First-principles data

- orthorhombic (Pca2_1) HfO2(001) ferroelectric capacitor with O-terminated IrO2(100) electrodes at zero bias, 8 cation planes thick, rutile IrO2 strained to fit the film, abrupt single-domain model, polarization counted from cubic fluorite, at the interface that the polarization points toward: r2SCAN+rVV10 (remark: not checked against measurements; the electrode is strained by up to 5.1%; the film became distorted at an interface; the film reconstructed here) area-normalised count of contacts from film hafnium to electrode iridium 14.0 per nm², length of the shortest contact between hafnium in the film and iridium in the electrode 2.68 angstrom, average Hf(film)–Ir(electrode) contact distance 3.24 angstrom